{"formula": "(11-20)-oriented hexagonal gadolinium(III) oxide surface", "case": "7.4 Å thick film", "xc": "HSE06", "largest spin moment on one atom [μB]": 6.907}